Calculated properties

formula & space group & system & theory & remark & isotropic ²⁷Al HFCC [MHz] & axial part b of the aluminum-27 hyperfine interaction (A∥ = A$_{iso}$ + 2b) [MHz] \\
\hline
wurtzite AlN & P6$_3$mc & nitrogen–zirconium defect pair (N$_{\mathrm{i}}$–Zr$_{\mathrm{Al}}$), charge -1, spin 1/2, about C1 symmetry, nucleus: Al with 4 N at 1.76 to 1.91 Å, 3.36 Å from the atom with the most spin & PBEsol on HSE06 geometries & this charge is never the stable one; the isotropic part lacks core polarization & -15.1 & 1.51 \\
sapphire (Al$_2$O$_3$) & - & zirconium–zinc defect pair (Zr$_{\mathrm{Al}}$–Zn$_{\mathrm{Al}}$), charge +1, spin 1/2, about C1 symmetry, nucleus: Al with 6 O at 1.82 to 2.00 Å, 1.86 Å from the atom with the most spin & PBEsol on HSE06 geometries & the isotropic part lacks core polarization & -18.1 & 0.76 \\